Calculated properties

| crystal | space group | case | method | result |
|---|---|---|---|---|
| RuNi3Si8 | Pm-3m | +0.8% biaxial strain in the (001) plane | PBEsol | volume 13.5 A^3/atom |
| Al4GaAs3N2 | No. 160 | - | optPBE-vdW | near-Fermi-level density of states (DOS, window half-width ≈ 0.2 eV) 0.093 states/eV per atom |